| crystal | space group | case | method | remark | substitution energy [eV] |
|---|---|---|---|---|---|
| SnGe8Si3 | P1 | Al replacing Ge (site 6 of 8), 1 in every 16 substituted | r²SCAN+rVV10 | - | 0.45 |
| In2S2Se | C2/c | Pb replacing In, 1 in every 12 substituted | HSE06 | - | 1.53 |
| digallium pentatelluride (Ga2Te5) | I4/m | Sn replacing Te (4-fold site), 1 in every 20 substituted | LDA | doubtful: it includes the strain energy of another functional's geometry | -0.11 |
| TiTaC | R3m | Sn substituting for Ta (site 1 of 2), 1 in 8 | PET-OMat-S (machine-learned potential) | - | 2.42 |